r2SCAN+rVV10 shifted to the HSE06 gap gives Ba$_{2}$Mn$_{2}$Sb$_{2}$O [P6$_{3}$/mmc] a RI (long-wavelength limit) of 3.04, an optical dielectric constant of 9.25, a RI at 589 nm of 3.87, a birefringence in the long-wavelength limit of 0.374, a birefringence at 589 nm of 1.334 and an energy at which direct absorption first reaches 1 per micrometre of 1.64 eV.

r2SCAN shifted to the HSE06 gap predicts that EuH2SiO4 [I-42d] has a RI (long-wavelength limit) of 1.71, an optical dielectric constant of 2.92, a RI at 589 nm of 1.74, a birefringence in the long-wavelength limit of 0.039, a birefringence at 589 nm of 0.044 and an Abbe number V$_{d}$ of 34.

r2SCAN+rVV10 shifted to the HSE06 gap gives RbMo2O2F9 [P2/c] a RI (long-wavelength limit) of 1.70, an optical dielectric constant of 2.89, a RI at 589 nm of 1.73, a birefringence in the long-wavelength limit of 0.109, a birefringence at 589 nm of 0.116 and an Abbe number V$_{d}$ of 38.

r2SCAN+U shifted to the HSE06 gap predicts that KCeTiO$_{4}$ [P4/nmm] has a RI (long-wavelength limit) of 2.00, an optical dielectric constant of 3.98, a RI at 589 nm of 2.06, a birefringence in the long-wavelength limit of 0.069, a birefringence at 589 nm of 0.070 and an energy at which direct absorption first reaches 1 per micrometre of 2.32 eV.

r2SCAN shifted to the HSE06 gap + SOC gives FrPaO$_{3}$ [Pm-3m] a RI (long-wavelength limit) of 2.06, an optical dielectric constant of 4.26, a RI at 589 nm of 2.11, an Abbe number V$_{d}$ of 33, an energy at which direct absorption first reaches 1 per micrometre of 4.60 eV and a calculated onset energy in excess of the band gap E$_{g}$ of 0.83 eV.

r2SCAN+rVV10 shifted to the HSE06 gap gives C$_{13}$H$_{13}$NO$_{5}$ [Pc] a RI (long-wavelength limit) of 1.77, an optical dielectric constant of 3.12, a RI at 589 nm of 1.83, a birefringence in the long-wavelength limit of 0.343, a birefringence at 589 nm of 0.405 and an Abbe number V$_{d}$ of 15.

r2SCAN+rVV10 shifted to the HSE06 gap predicts that C$_{7}$H$_{8}$O [P2$_{1}$] has a RI (long-wavelength limit) of 1.72, an optical dielectric constant of 2.96, a RI at 589 nm of 1.76, a birefringence in the long-wavelength limit of 0.134, a birefringence at 589 nm of 0.146 and an Abbe number V$_{d}$ of 27.

r2SCAN shifted to the HSE06 gap gives In$_{2}$PaVO$_{8}$ [Cmmm] a RI (long-wavelength limit) of 2.31, an optical dielectric constant of 5.34, a RI at 589 nm of 2.46, a birefringence in the long-wavelength limit of 0.284, a birefringence at 589 nm of 0.351 and an Abbe number V$_{d}$ of 10.

r2SCAN shifted to the HSE06 gap predicts that Ba3ZnSb2O9 [P63/mmc] has a RI (long-wavelength limit) of 1.94, an optical dielectric constant of 3.76, a RI at 589 nm of 1.97, a birefringence in the long-wavelength limit of 0.009, a birefringence at 589 nm of 0.010 and an Abbe number V$_{d}$ of 39.

r2SCAN shifted to the HSE06 gap gives Rb$_{2}$Mo(O$_{2}$)$_{4}$ [P2$_{1}$/c] a RI (long-wavelength limit) of 1.77, an optical dielectric constant of 3.14, a RI at 589 nm of 1.81, a birefringence in the long-wavelength limit of 0.021, a birefringence at 589 nm of 0.020 and an Abbe number V$_{d}$ of 22.

r2SCAN shifted to the HSE06 gap gives RbZn(SO$_{4}$)Cl [P2$_{1}$/c] a RI (long-wavelength limit) of 1.57, an optical dielectric constant of 2.47, a RI at 589 nm of 1.59, a birefringence in the long-wavelength limit of 0.045, a birefringence at 589 nm of 0.047 and an Abbe number V$_{d}$ of 66.

r2SCAN shifted to the HSE06 gap gives Ba$_{3}$SrSb$_{2}$O$_{9}$ [P-3m1] a RI (long-wavelength limit) of 1.96, an optical dielectric constant of 3.82, a RI at 589 nm of 2.00, a birefringence in the long-wavelength limit of 0.006, a birefringence at 589 nm of 0.009 and an Abbe number V$_{d}$ of 28.